{"formula": "tetragonal tantalum", "sg": "P4₂/mnm, #136", "case": "diffusion of interstitial B, at the highest saddle for diffusion in three dimensions, B next to 5 Ta", "xc": "r2SCAN", "partial charge on boron from Bader analysis [e]": -1.46, "Bader atomic volume of boron [Å^3]": 11.8}
{"formula": "4H-silicon carbide", "case": "B–B defect pair (B_Si–B_C), 4H polytype, charge 0, on the C site with 4 Si at 1.89 Å and the Si site with 4 C at 1.89 to 1.90 Å, atom: B with 3 C at 1.64 to 1.65 Å, part of the defect", "xc": "r2SCAN", "QTAIM atomic charge of B in the ground state [e]": 1.75}